First-principles data

Crystal	Symmetry	System	Theory	Directionally averaged hole effective mass (harmonic mean) [m0]	E_strain [meV/atom]	Uniaxial tensile stress (negative in compression) [GPa]
PbMg2Se2Te	Immm	+2.25% uniaxial strain along [001], other dimensions held	GGA-PBEsol	0.133	3.953	2.200